Simulation summary

amorphous InZnO_x (In/Zn = 1/2), Zn atom (bonded to 5 O; 2.47 Å from the defect) at interstitial H (charge +1; as a hydroxyl; nearest metals Zn at 2.4 Å, Zn at 2.4 Å, Zn at 2.5 Å, Zn at 2.6 Å and In at 2.8 Å); HSE06 on r²SCAN geometries (remark: such values missed their lab check; a learned potential made the glass); QCC C_Q for Zn-67: -9.0 MHz
In-Ga-Zn oxide (amorphous, 1:2:1 metal atomic ratio), Zn atom (bonded to 4 O; 3.72 Å from the defect) at interstitial H (charge -1; as a hydroxyl; nearest metals Zn at 2.3 Å, Ga at 2.6 Å, In at 2.7 Å, In at 2.7 Å and In at 2.8 Å); DFT (r2SCAN) (remark: such values missed their lab check; a learned potential made the glass; metals trap two of the electrons, and in HSE06 such forms are almost never as stable as charge +1; includes a lasting rearrangement of the glass); QCC C_Q for Zn-67: 17.1 MHz; asymmetry parameter of the nuclear quadrupole interaction: 0.65
In-Ga-Zn oxide (amorphous, 2:1:3 metal atomic ratio), Zn atom (bonded to 5 O; 2.81 Å from the defect) at interstitial H (charge +1; as a hydroxyl; nearest metals In at 2.7 Å, In at 2.8 Å, Zn at 2.8 Å, Zn at 2.8 Å and Ga at 3.1 Å); DFT (r2SCAN) (remark: such values missed their lab check; a learned potential made the glass; includes a lasting rearrangement of the glass); QCC C_Q for Zn-67: -23.9 MHz; asymmetry parameter of the nuclear quadrupole interaction: 0.50
amorphous InGaZnO4 (cooled at 3 K/ps), Zn atom (bonded to 5 O; 3.57 Å from the defect) at interstitial H (charge +1; as a hydroxyl; nearest metals Ga at 2.4 Å, Zn at 2.5 Å, In at 2.9 Å, Zn at 3.0 Å and Ga at 3.3 Å); LAK on r²SCAN geometries (remark: such values missed their lab check; a learned potential made the glass; the sign means little, as η is near 1); QCC C_Q for Zn-67: 19.0 MHz
amorphous GaZnO_x (Ga/Zn = 1/2), Zn atom (bonded to 5 O; 3.85 Å from the defect) at an O vacancy holding one H (charge +1; as H on metal; the missing O was bonded to 1 Ga and 3 Zn; nearest metals Zn at 1.7 Å, Zn at 2.3 Å, Zn at 2.5 Å, Zn at 2.6 Å and Ga at 3.3 Å); HSE06 on r²SCAN geometries (remark: such values missed their lab check; a learned potential made the glass; includes a lasting rearrangement of the glass); QCC C_Q for Zn-67: 22.9 MHz
In-Ga-Zn oxide (amorphous, 1:4:1 metal atomic ratio), Zn atom (bonded to 4 O; 3.30 Å from the defect) at an O vacancy (charge 0; the missing O was bonded to 1 In and 2 Ga; nearest metals Ga at 1.3 Å, In at 1.9 Å, Ga at 2.0 Å, Zn at 3.3 Å and Ga at 3.4 Å); HSE06 on r²SCAN geometries (remark: such values missed their lab check; a learned potential made the glass); QCC C_Q for Zn-67: -26.5 MHz
amorphous In-Zn oxide (In:Zn = 1:3), Zn atom (bonded to 4 O; 2.99 Å from the defect) at an O vacancy holding one H (charge -1; as H on metal; the missing O was bonded to 1 In and 3 Zn; nearest metals In at 1.5 Å, Zn at 1.8 Å, Zn at 1.9 Å, Zn at 2.2 Å and In at 3.3 Å); DFT (r2SCAN) (remark: such values missed their lab check; a learned potential made the glass; it may ionize in a larger cell; metals trap two of the electrons, and in HSE06 such forms are almost never as stable as charge +1); QCC C_Q for Zn-67: -26.7 MHz; asymmetry parameter of the nuclear quadrupole interaction: 0.80
amorphous In-Ga-Zn oxide (In:Ga:Zn = 1:1:4), Zn atom (bonded to 4 O; 3.97 Å from the defect) at an O vacancy (charge 0; the missing O was bonded to 1 In and 2 Zn; nearest metals Zn at 1.6 Å, Zn at 1.7 Å, In at 1.8 Å, Zn at 2.8 Å and In at 3.0 Å); DFT (r2SCAN) (remark: such values missed their lab check; a learned potential made the glass; the sign means little, as η is near 1); QCC C_Q for Zn-67: -12.4 MHz; asymmetry parameter of the nuclear quadrupole interaction: 0.95
amorphous Ga-Zn oxide (Ga:Zn = 1:5), Zn atom (bonded to 5 O at 1.91 to 2.48 Å), defect-free, quenched sample 3; DFT (r2SCAN) (remark: such values missed their lab check; a learned potential made the glass; the sign means little, as η is near 1); QCC C_Q for Zn-67: 22.8 MHz; asymmetry parameter of the nuclear quadrupole interaction: 0.97
amorphous GaZnO_x (Ga/Zn = 2/1), Zn atom (bonded to 4 O at 1.92 to 2.05 Å), defect-free, quenched sample 8; DFT (r2SCAN) (remark: such values missed their lab check; a learned potential made the glass); QCC C_Q for Zn-67: 24.1 MHz; asymmetry parameter of the nuclear quadrupole interaction: 0.35
amorphous InZnO_x (In/Zn = 1/1), Zn atom (bonded to 4 O; to 5 O without the defect; 3.23 Å from the defect) at an O vacancy with one H 4.2 Å away (charge +1; as H on metal; the missing O was bonded to 3 In and 1 Zn; the metals nearest to the vacant site are In at 2.0 Å, In at 2.3 Å, In at 2.5 Å, Zn at 2.6 Å and Zn at 2.6 Å); HSE06 on r²SCAN geometries (remark: such values missed their lab check; a learned potential made the glass); QCC C_Q for Zn-67: -22.0 MHz
amorphous InZnO_x (In/Zn = 1/5), Zn atom (bonded to 4 O; 3.32 Å from the defect) at an O vacancy holding one H (charge -1; as H on metal; the missing O was bonded to 2 In and 2 Zn; nearest metals Zn at 1.8 Å, Zn at 2.0 Å, In at 2.3 Å, In at 2.7 Å and Zn at 3.4 Å); DFT (r2SCAN) (remark: such values missed their lab check; a learned potential made the glass; it may ionize in a larger cell; metals trap two of the electrons, and in HSE06 such forms are almost never as stable as charge +1); QCC C_Q for Zn-67: 30.7 MHz; asymmetry parameter of the nuclear quadrupole interaction: 0.46
amorphous GaZnO_x (Ga/Zn = 1/1), Zn atom (bonded to 4 O; 3.40 Å from the defect) at an O vacancy holding one H (charge -1; as H on metal; the missing O was bonded to 2 Ga and 1 Zn; nearest metals Ga at 1.2 Å, Ga at 1.7 Å, Zn at 2.7 Å, Ga at 3.5 Å and Zn at 3.6 Å); LAK on r²SCAN geometries (remark: such values missed their lab check; a learned potential made the glass; metals trap two of the electrons); QCC C_Q for Zn-67: 24.0 MHz
In-Ga-Zn oxide (amorphous, 1:3:6 metal atomic ratio), Zn atom (bonded to 4 O at 2.00 to 2.11 Å), defect-free, quenched sample 5; DFT (r2SCAN) (remark: such values missed their lab check; a learned potential made the glass); QCC C_Q for Zn-67: 25.0 MHz; asymmetry parameter of the nuclear quadrupole interaction: 0.68
amorphous Ga-Zn oxide (Ga:Zn = 5:1), Zn atom (bonded to 5 O at 1.91 to 2.45 Å), defect-free, quenched sample 3; HSE06 on r²SCAN geometries (remark: such values missed their lab check; a learned potential made the glass); QCC C_Q for Zn-67: 19.0 MHz
amorphous In-Ga-Zn oxide (In:Ga:Zn = 4:2:3), Zn atom (bonded to 5 O; 3.58 Å from the defect) at an O vacancy holding one H (charge -1; as H on metal; the missing O was bonded to 1 In, 1 Ga and 1 Zn; nearest metals Ga at 1.8 Å, Zn at 2.5 Å, In at 2.6 Å, Zn at 3.0 Å and In at 3.5 Å); HSE06 on r²SCAN geometries (remark: such values missed their lab check; a learned potential made the glass; it may ionize in a larger cell; metals trap two of the electrons, and in HSE06 such forms are almost never as stable as charge +1; the sign means little, as η is near 1); QCC C_Q for Zn-67: -13.1 MHz
In-Ga-Zn oxide (amorphous, 3:1:1 metal atomic ratio), Zn atom (bonded to 4 O; 3.49 Å from the defect) at interstitial H (charge -1; as H on metal; nearest metals Zn at 1.6 Å, In at 1.9 Å, In at 2.3 Å, Zn at 3.0 Å and Zn at 3.5 Å); DFT (r2SCAN) (remark: such values missed their lab check; a learned potential made the glass; usually not the lowest form at this charge); QCC C_Q for Zn-67: -15.7 MHz; asymmetry parameter of the nuclear quadrupole interaction: 0.73
In-Ga-Zn oxide (amorphous, 5:1:3 metal atomic ratio), Zn atom (bonded to 5 O; 2.69 Å from the defect) at interstitial H (charge -1; as H on metal; nearest metals In at 1.8 Å, In at 2.0 Å, Zn at 2.5 Å, Zn at 2.7 Å and In at 2.9 Å); LAK on r²SCAN geometries (remark: such values missed their lab check; a learned potential made the glass; usually not the lowest form at this charge); QCC C_Q for Zn-67: -14.5 MHz
In-Ga-Zn oxide (amorphous, 2:1:2 metal atomic ratio), Zn atom (bonded to 4 O; 3.28 Å from the defect) at an O vacancy with one H 3.5 Å away (charge -1; as H on metal; the missing O was bonded to 1 In, 1 Ga and 1 Zn; the metals nearest to the vacant site are Zn at 1.7 Å, In at 1.9 Å, In at 2.4 Å, Zn at 3.3 Å and In at 3.4 Å); LAK on r²SCAN geometries (remark: such values missed their lab check; a learned potential made the glass; it may ionize in a larger cell; metals trap two of the electrons, and in HSE06 such forms are almost never as stable as charge +1); QCC C_Q for Zn-67: -29.6 MHz